Calculated properties

orthorhombic NbRb3Se2Te2 (Fmm2, No. 42)
functional: r2SCAN
shear modulus (VRH average): 4.81 GPa
Hill-averaged Young's modulus: 12.88 GPa
ν_VRH: 0.340
longitudinal acoustic velocity (polycrystalline average): 2.251 km s⁻¹
polycrystalline shear wave velocity: 1.110 km s⁻¹
θD^el: 108.0 K